First-principles data

CsLiN2H4S2O6 (space group P-1, triclinic), hole carriers by r2SCAN with spin–orbit coupling (remark: The holes are so heavy that they may hop rather than move in bands, which the calculation assumes) -> highest power factor over relaxation time (300 K) 4.8 ×10¹⁰ W/(m K² s), highest power factor over relaxation time (600 K) 5.8 ×10¹⁰ W/(m K² s), highest power factor over relaxation time (900 K) 5.6 ×10¹⁰ W/(m K² s)
TiNbSbO6 (space group P-1, triclinic), hole carriers by r2SCAN with spin–orbit coupling -> highest power factor over relaxation time (300 K) 9.2 ×10¹⁰ W/(m K² s), highest power factor over relaxation time (600 K) 17 ×10¹⁰ W/(m K² s), highest power factor over relaxation time (900 K) 21 ×10¹⁰ W/(m K² s)
Ag2TeS3 (space group Cc, monoclinic), hole carriers by r2SCAN with spin–orbit coupling -> highest power factor over relaxation time (300 K) 10 ×10¹⁰ W/(m K² s), highest power factor over relaxation time (600 K) 21 ×10¹⁰ W/(m K² s), highest power factor over relaxation time (900 K) 29 ×10¹⁰ W/(m K² s)
SnH5C2PO3 (space group Cc), holes by r2SCAN with spin–orbit coupling -> highest power factor over relaxation time (300 K) 14 ×10¹⁰ W/(m K² s), highest power factor over relaxation time (600 K) 18 ×10¹⁰ W/(m K² s), highest power factor over relaxation time (900 K) 20 ×10¹⁰ W/(m K² s)